Computed values

formula, symmetry, system, functional, remark, substitution energy E_sub [eV]
ordered Mg₀.₁₂₅Cd₀.₃₇₅Hg₀.₅Te, No. 6, "Zn_Hg (site 1 of 4), 1 in every 8 substituted", PET-MAD-S 1.6 (machine-learned potential), -, -0.67
Sc₂ZnGa, No. 123, "Al_Ga, 1 in every 8 substituted", HSE06, doubtful: it includes the strain energy of another functional's geometry, 0.33